formula & symmetry & functional & magnetic moment [μ_B/atom] \\
\hline
La$_{2}$BaSe$_{4}$ & I$\bar{4}$2d & r2SCAN meta-GGA & 0.00 \\
Mn$_{2}$S$_{6}$O$_{21}$ & R3 & r2SCAN meta-GGA & 0.28 \\